- α-Al₂O₃, sulfur dopant on an oxygen site (S_O), charge +1, spin 1/2, about C2 symmetry, nucleus: O with 4 Al at 1.87 to 2.00 Å, 2.67 Å from the atom with the most spin, mean of 2 alike: r²SCAN on HSE06 geometries (remark: this charge is never the stable one; in a test radical the isotropic part was over 25% off the all-electron value) ¹⁷O Fermi contact term -9.42 MHz, uniaxial hyperfine constant b of the oxygen-17 nucleus (A∥ = a + 2b) -7.95 MHz
- monoclinic HfO₂, pair made of a nitrogen dopant on an oxygen site and a scandium dopant on a hafnium site (N_O–Sc_Hf), charge -1, spin 1/2, on the O site with 4 Hf at a mean 2.20 Å, about C1 symmetry, nucleus: O with 3 Hf at 2.04 to 2.16 Å, 2.78 Å from the atom with the most spin: hybrid DFT (HSE06) (remark: this charge is never the stable one) ¹⁷O Fermi contact term -8.90 MHz, uniaxial hyperfine constant b of the oxygen-17 nucleus (A∥ = a + 2b) -5.58 MHz, oxygen-17 quadrupole coupling constant (QCC) -0.68 MHz, ηQ 0.67, N↑ − N↓ in the atom's Voronoi cell 0.033 electrons, spin-up minus spin-down s occupation in the atom's PAW sphere 0.001 electrons
- monoclinic ZrO₂ (No. 14), tungsten dopant on a zirconium site (W_Zr), charge -1, spin 3/2, about C1 symmetry, nucleus: O with 2 Zr at 2.04 to 2.13 Å and 1 W at 2.12 Å, 2.12 Å from the atom with the most spin: PBEsol on HSE06 geometries ¹⁷O Fermi contact term 2.21 MHz, uniaxial hyperfine constant b of the oxygen-17 nucleus (A∥ = a + 2b) 1.14 MHz, oxygen-17 quadrupole coupling constant (QCC) -2.20 MHz, N↑ − N↓ in the atom's Voronoi cell 0.085 electrons
- HfZrO4 (Pc), Ga on Hf's site next to a vacancy of O, polar orthorhombic phase, Hf and Zr in alternate (001) planes, charge -2, spin 1/2, on the O site with 2 Hf and 1 Zr at a mean 2.11 Å, about C1 symmetry, nucleus: O with 1 Hf at 2.02 Å and 2 Zr at 2.03 to 2.11 Å, 5.68 Å from the atom with the most spin: PBEsol on HSE06 geometries ¹⁷O Fermi contact term -8.80 MHz, uniaxial hyperfine constant b of the oxygen-17 nucleus (A∥ = a + 2b) -1.19 MHz, oxygen-17 quadrupole coupling constant (QCC) -1.03 MHz, N↑ − N↓ in the atom's Voronoi cell 0.018 electrons